DFT results

Formula	Symmetry	Case	Method	Result
palladium mercury fluoride (PdHgF₆)	R-3	-	B3LYP+SOC	calculated minimum vertical band gap 3.845 eV
ordered CaCu₂Te₁.₅Se₀.₅	Cm	at a pressure of 1.5 GPa	DFT (r2SCAN)	frequency of the lowest Γ-point optical mode (negative values denote imaginary frequencies) 42.27 cm^-1